First-principles data

According to r²SCAN, the (210) CaZn11 surface in I41/amd has a specific surface energy of 1.05 J m-2.
At the r²SCAN level, the (001) surface of Ti2GaSb3 in P-4m2 shows a vacuum work function of 4.68 eV.
According to r²SCAN, the (332) Hf4NiGa surface in P4/mcc has a vacuum work function of 4.08 eV.
According to r2SCAN+rVV10, InAsTe3 in Cm has a total magnetic moment per atom of 0.00 μ_B/atom.
At the r²SCAN level, the (100) Ca3Pd2O7 surface in Cmc21 shows an adsorption energy of intact H2 (r²SCAN) of -0.11 eV.
According to PBEsol, the (010) orthorhombic Ag3Sn surface has a vacuum work function of 4.37 eV.
According to r²SCAN, ZrTa2B6 in P6/mmm (remark: with spin-orbit coupling) has an energy above the convex hull of competing phases of 41 meV/atom.
According to PBEsol, the (-111) surface of Ni7PdSi8 in P-1 (no spin) has a vacuum work function of 4.63 eV.